Computed values

Formula	System	Method	Remark	²⁷Al principal hyperfine constant Aii (smallest in magnitude) [MHz]	Principal ²⁷Al hyperfine coupling of second-largest magnitude [MHz]	Largest-magnitude principal component of A(²⁷Al) [MHz]
AlN	H–Zr defect pair (H_i–Zr_Al), charge +1, spin 1/2, about Cs symmetry, nucleus: Al with 4 N at 1.88 to 1.90 Å, 4.06 Å from the atom with the most spin	hybrid DFT (HSE06)	this charge is never the stable one; the isotropic part lacks core polarization	17.1	17.1	23.7